DFT results

compound & system & method & remark & result \\
\hline
O3≡Ge• dangling bond near the GeO$_2$/Ge(001) interface & 3.7 Å into the amorphous GeO2 from interface 2, total charge 0, reaction: Ge• + H2O → Ge-OH + H & r²SCAN+rVV10 & one path at one site in one model; the released atom ends up bonded, not free; not checked against measurements & transition-state energy relative to the isolated neutral dangling bond and gas-phase H$_2$O 1.07 eV; final-state energy on the reaction path, measured from the unreacted neutral dangling bond and isolated H$_2$O -0.48 eV \\
Si DB with Si_2O backbonding near the HfSiO$_4$/Si(001) interface & 0.7 Å into the Si from interface 1, the upper (001) face of Si against HfSiO4, total charge 0, reaction: Si• + H2O → Si-OH + H & RPBE & one path at one site in one model; the released atom ends up bonded, not free; more than one step, with one saddle converged; not checked against measurements & transition-state energy relative to the isolated neutral dangling bond and gas-phase H$_2$O 0.80 eV \\
a Si dangling bond (backed by three Si) near the interface of Si2N2O on Si(001) & 1.0 Å into the Si from interface 2, total charge 0, reaction: Si• + H2O → Si-OH + H & HISS & one path at one site in one model; the bonds that change differ from those named; the released atom ends up bonded, not free; not checked against measurements & transition-state energy relative to the isolated neutral dangling bond and gas-phase H$_2$O 1.60 eV; final-state energy on the reaction path, measured from the unreacted neutral dangling bond and isolated H$_2$O 0.02 eV \\
a Ge dangling bond (backed by two Ge and one Si) near the interface of SiO2 on relaxed Si0.25Ge0.75(001) & 0.5 Å into the Si0.25Ge0.75 from interface 2, total charge 0, reaction: Ge• + H2O → Ge-OH + H & HSE06 hybrid DFT & one path at one site in one model; the bonds that change differ from those named; the released atom ends up bonded, not free; may include a change elsewhere in the stack; not checked against measurements & transition-state energy relative to the isolated neutral dangling bond and gas-phase H$_2$O 1.13 eV; final-state energy on the reaction path, measured from the unreacted neutral dangling bond and isolated H$_2$O 0.31 eV \\
near-interface dangling-bond defect on a Si atom bonded to three O atoms, in SiO$_2$ on (001) silicon (model 4) & 3.3 Å into the amorphous SiO2 from interface 1, total charge 0, reaction: Si• + H2O → Si-OH + H & RPBE & one path at one site in one model; the bonds that change differ from those named; a higher saddle may be missing; only one step of a longer route, starting from an intermediate; not checked against measurements & transition-state energy relative to the isolated neutral dangling bond and gas-phase H$_2$O 0.68 eV \\
near-interface Ga dangling bond backed by three N, SiO$_2$ on GaN(1-100) & 0.7 Å into the GaN from interface 2, total charge 0, reaction: Ga• + H2O → Ga-OH + H & RPBE & one path at one site in one model; a doubtful saddle; no saddle lies above both ends; not checked against measurements & transition-state energy relative to the isolated neutral dangling bond and gas-phase H$_2$O 2.14 eV \\